DFT results

Within r²SCAN with HSE06 band edges, Se on S's site in zinc-blende ZnS [F-43m] is found to have a sole stable charge state of 0.00 e.

A Te-on-Se substitution (Te<sub>Se</sub>) in B1 lead selenide was studied in DFT-HSE06 (remark: this method missed its lab check), where its sole stable charge state equals 0.00 e.

A Se-on-Te substitution (Se<sub>Te</sub>) in ordered Mg<sub>0.75</sub>Cd<sub>0.25</sub>Te [No. 215] (an ordered alloy) was studied in DFT-HSE06, where its sole stable charge state equals 0.00 e.

Within r²SCAN with HSE06 band edges, a Ce-on-Ti substitution (Ce<sub>Ti</sub>) in cubic strontium titanate (remark: a further charge may be stable; not checked against measurements) is found to have a sole stable charge state of 0.00 e.